1. Si dangling bond (three C back bonds) near the interface of SiO2 with the polar faces of 4H-SiC, 0.8 Å into the 4H-SiC from interface 1, the Si face, (0001), of 4H-SiC against SiO2, total charge 0, reaction: Si-H → H in one of that atom's back bonds: RPBE + transition-state theory with a kT/h prefactor (remark: one path at one site in one model; the same calculation in HSE06 missed its lab check) log10 kf (kf in s⁻¹, ZPE-corrected) at 125 °C -26.1, log10 kf (kf in s⁻¹, ZPE-corrected) at 400 °C -9.9
2. O vacancy close to the Si(001)/SiO2 interface, 0.0 Å into the Si from interface 1, total charge 0, reaction: Si-Si + H2O → Si-OH + H-Si: HISS + transition-state theory with a kT/h prefactor (remark: one path at one site in one model; the bonds that change differ from those named; may include a change elsewhere in the stack; not checked against measurements) log10 kf (kf in s⁻¹, ZPE-corrected) at 125 °C -13.9, log10 kf (kf in s⁻¹, ZPE-corrected) at 400 °C -2.7, decadic logarithm of the ZPVE-corrected rate constant of the reverse reaction in s⁻¹ at 125 °C -18.2, decadic logarithm of the ZPVE-corrected rate constant of the reverse reaction in s⁻¹ at 400 °C -5.2